ordered Cd0.5Zn0.5S in P3m1, (11-20) surface, d_slab = 6.0 Å by HSE06@PBE -> electron affinity 3.66 eV
γ-InSe in R3m, sheet, 2-layer-thick film by HSE06@PBE -> IP 6.01 eV